{"formula": "Sr3Pd", "sg": "Cmcm", "xc": "r2SCAN+rVV10", "average Bader charge of Sr [e]": 0.80, "average Bader charge of Pd [e]": -2.40}
{"formula": "Ag₅Ge₂O₆", "sg": "P3̄1m, trigonal", "xc": "r²SCAN", "average Bader charge of Ag [e]": 0.45, "average Bader charge of Ge [e]": 2.45, "average Bader charge of O [e]": -1.19}
{"formula": "(NH4)2NaCrF6", "sg": "Fm-3m", "xc": "r2SCAN+U", "average Bader charge of Na [e]": 0.92, "average Bader charge of Cr [e]": 2.02, "average Bader charge of N [e]": -1.13, "average Bader charge of H [e]": 0.50, "average Bader charge of F [e]": -0.78}
{"formula": "Ti₆PtSb", "sg": "Pm3̄, cubic", "xc": "r²SCAN", "average Bader charge of Ti [e]": 0.77, "average Bader charge of Pt [e]": -2.84, "average Bader charge of Sb [e]": -1.75}
{"formula": "Cu3Fe4(PO4)6", "sg": "P-1", "xc": "r2SCAN+U", "average Bader charge of Cu [e]": 1.36, "average Bader charge of Fe [e]": 2.04, "average Bader charge of P [e]": 3.89, "average Bader charge of O [e]": -1.48}
{"formula": "ordered Zr₂CoAs₀.₅P₀.₅", "sg": "Pm, monoclinic", "xc": "r²SCAN", "average Bader charge of Zr [e]": 1.48, "average Bader charge of Co [e]": -1.36, "average Bader charge of As [e]": -1.53, "average Bader charge of P [e]": -1.66}
{"formula": "RbAgNpTe₃", "sg": "Cmcm, orthorhombic", "xc": "r2SCAN+rVV10", "average Bader charge of Rb [e]": 0.80, "average Bader charge of Ag [e]": 0.01, "average Bader charge of Np [e]": 1.71, "average Bader charge of Te [e]": -0.84}
{"formula": "MgZnNiF6", "sg": "P-31c", "xc": "r2SCAN+U", "average Bader charge of Mg [e]": 1.79, "average Bader charge of Zn [e]": 1.51, "average Bader charge of Ni [e]": 1.53, "average Bader charge of F [e]": -0.81}
{"formula": "Y2PtAu", "sg": "Fm-3m", "xc": "r²SCAN", "average Bader charge of Y [e]": 1.75, "average Bader charge of Pt [e]": -1.93, "average Bader charge of Au [e]": -1.56}
{"formula": "IrPt₂Sb₆", "sg": "P3̄1m, trigonal", "xc": "r²SCAN", "average Bader charge of Ir [e]": -0.78, "average Bader charge of Pt [e]": -0.95, "average Bader charge of Sb [e]": 0.45}
{"formula": "TiMn2Al5", "sg": "I4/mmm", "xc": "r²SCAN", "average Bader charge of Ti [e]": 0.89, "average Bader charge of Mn [e]": -0.69, "average Bader charge of Al [e]": 0.10}
{"formula": "B₆O", "sg": "R3̄m, rhombohedral", "xc": "r²SCAN", "average Bader charge of B [e]": 0.28, "average Bader charge of O [e]": -1.66}
{"formula": "Ba5Fe3F19", "sg": "I4/m", "xc": "r2SCAN+U", "average Bader charge of Ba [e]": 1.75, "average Bader charge of Fe [e]": 2.13, "average Bader charge of F [e]": -0.80}
{"formula": "Hg₆TiP₄Cl₇", "sg": "Pa3̄, cubic", "xc": "r²SCAN", "average Bader charge of Hg [e]": 0.49, "average Bader charge of Ti [e]": 1.88, "average Bader charge of P [e]": -0.05, "average Bader charge of Cl [e]": -0.66}
{"formula": "TiFeGe₂", "sg": "Pbam, orthorhombic", "xc": "r²SCAN", "average Bader charge of Ti [e]": 1.33, "average Bader charge of Fe [e]": 0.03, "average Bader charge of Ge [e]": -0.68}
{"formula": "CsNdNb₂O₇", "sg": "P4/mmm, tetragonal", "xc": "r²SCAN", "average Bader charge of Cs [e]": 0.90, "average Bader charge of Nd [e]": 2.27, "average Bader charge of Nb [e]": 2.85, "average Bader charge of O [e]": -1.27}